Computed values

Calculations on Sb substituting for Te in CsAcTe2 [R-3m] (25% Sb) with optB88-vdW (remark: doubtful: the moment doesn't fit the electron count, so bands are partly filled on this k-mesh) yield a net spin magnetization integrated over the cell of 0.556 μB and a highest spin moment of any atom of 0.166 μB.
Calculations on a neutral O vacancy in LiTiNO [Pmmn] (32-atom cell) with DFT (PBEsol) (remark: doubtful) yield a net spin magnetization integrated over the cell of 0.434 μB and a highest spin moment of any atom of 0.029 μB.
With PBEsol+D3, we obtain for a neutral Al vacancy (site 1 of 2) in AlGaN2 [P3m1] (32-atom cell) a net spin magnetization integrated over the cell of 2.901 μB and a highest spin moment of any atom of 0.605 μB.
With optB88-vdW, we obtain for the $\mathrm{H_{O}}$ defect in LiNbO3-type MgTiO$_3$ [No. 161] (substituted fraction x = 1/24) a net spin magnetization integrated over the cell of 0.998 μB and a highest spin moment of any atom of 0.667 μB.
Calculations on the $\mathrm{Bi_{Sn}}$ defect in triclinic SnTiO$_3$ [No. 2] (substituted fraction x = 1/6) with N12 yield a net spin magnetization integrated over the cell of 1 μB and a highest spin moment of any atom of 0.303 μB.
Calculations on the neutral $\mathrm{Pm_{i}}$ defect in trigonal Pm$_2$O$_3$ [No. 164] (30 atoms/cell) with revTPSS (remark: doubtful; 4f moments left out) yield a net spin magnetization integrated over the cell of 0.625 μB and a highest spin moment of any atom of 0.189 μB.
Calculations on Au substituting for Nb in palmierite-type Ba3Nb2O8 [R-3m] (1 in 4) with r2SCAN meta-GGA yield a net spin magnetization integrated over the cell of 2 μB and a highest spin moment of any atom of 0.550 μB.
With HSE06 hybrid DFT, we obtain for the $\mathrm{Cl_{O}}$ defect (4-fold site) in rhombohedral TiTa$_3$O$_6$ [No. 148] (substituted fraction x = 1/24) a net spin magnetization integrated over the cell of 1 μB and a highest spin moment of any atom of 0.582 μB.
With DFT (PBEsol), we obtain for P substituting for O in rock-salt ZnO [Fm-3m] (1 in 27) a net spin magnetization integrated over the cell of 1 μB and a highest spin moment of any atom of 0.234 μB.
With r2SCAN meta-GGA, we obtain for the neutral $\mathrm{v_{Br}}$ defect in a sheet of PtSe$_2$Br$_2$ (20 atoms/cell) a net spin magnetization integrated over the cell of 1 μB and a highest spin moment of any atom of 0.369 μB.
Calculations on the $\mathrm{Zn_{In}}$ defect in pyrochlore In$_2$Si$_2$O$_7$ (substituted fraction x = 1/8) with MS1 yield a net spin magnetization integrated over the cell of 0.999 μB and a highest spin moment of any atom of 0.101 μB.
With r2SCAN meta-GGA, we obtain for In substituting for Sn in Cd2HfSnO6 [R3] (1 in 4) (remark: doubtful: the moment doesn't fit the electron count, so bands are partly filled on this k-mesh) a net spin magnetization integrated over the cell of 0.876 μB and a highest spin moment of any atom of 0.066 μB.
With DFT-LDA, we obtain for P substituting for Se (site 6 of 6) in InGa3TeSe3 [P1] (1 in 12) (remark: doubtful) a net spin magnetization integrated over the cell of 0.324 μB and a highest spin moment of any atom of 0.021 μB.
Calculations on the $\mathrm{Cd_{Ti}}$ defect in orthorhombic BaTiO$_3$ [No. 38] (x_Cd = 25%) with DFT (PBEsol) (remark: doubtful) yield a net spin magnetization integrated over the cell of 0.126 μB and a highest spin moment of any atom of 0.016 μB.
Calculations on the $\mathrm{Ge_{As}}$ defect in a sheet of AsP (x_Ge = 12.5%) with r2SCAN meta-GGA yield a net spin magnetization integrated over the cell of 1 μB and a highest spin moment of any atom of 0.202 μB.
Calculations on the neutral $\mathrm{v_{Sr}}$ defect (site 1 of 2) in trigonal Sr$_3$ZrFe$_2$O$_9$ [No. 164] (45 atoms/cell) with HSE12s yield a net spin magnetization integrated over the cell of 22 μB and a highest spin moment of any atom of 3.759 μB.
Calculations on a neutral Lu vacancy (site 2 of 2) in YLu2ScO6 [R3] (30-atom cell) with r2SCAN meta-GGA yield a net spin magnetization integrated over the cell of 3 μB and a highest spin moment of any atom of 0.523 μB.
Calculations on Cd substituting for Zn in Sc4Co3Zn [P4/mmm] (1 in 4) with r2SCAN+rVV10 (remark: doubtful) yield a net spin magnetization integrated over the cell of 3.53 μB.
With r2SCAN+D3(BJ)-ATM, we obtain for the neutral $\mathrm{Va_{O}}$ defect (site 7 of 8) in zeta-V$_2$O$_5$ (42 atoms/cell) a net spin magnetization integrated over the cell of 2 μB and a highest spin moment of any atom of 0.606 μB.
Calculations on the neutral $\mathrm{v_{P}}$ defect (next to 3 Cu) in hexagonal Sr$_2$CoCuP$_2$ [No. 187] (24 atoms/cell) with DFT (PBEsol) (remark: doubtful) yield a net spin magnetization integrated over the cell of 3.084 μB.
Calculations on the neutral $\mathrm{Cu_{i}}$ defect in trigonal TlGeSbBr$_6$ [No. 149] (27 atoms/cell) with DFT (PBEsol) (remark: doubtful: the moment doesn't fit the electron count, so bands are partly filled on this k-mesh) yield a net spin magnetization integrated over the cell of 0.500 μB and a highest spin moment of any atom of 0.053 μB.
Calculations on N substituting for O in Na2CdTiO4 [I-4] (1 in 16) with DFT (PBEsol) yield a net spin magnetization integrated over the cell of 1 μB and a highest spin moment of any atom of 0.627 μB.
With DFT (PBEsol), we obtain for the $\mathrm{Sc_{Ca}}$ defect in monoclinic Ca$_2$WO$_5$ [No. 5] (substituted fraction x = 1/8) (remark: doubtful) a net spin magnetization integrated over the cell of 0.333 μB and a highest spin moment of any atom of 0.066 μB.
Calculations on the $\mathrm{Cu_{Ni}}$ defect in tetragonal Rb$_2$NiF$_4$ [No. 139] (substituted fraction x = 1/4) with MS-PBEl yield a net spin magnetization integrated over the cell of 1 μB and a highest spin moment of any atom of 1.709 μB.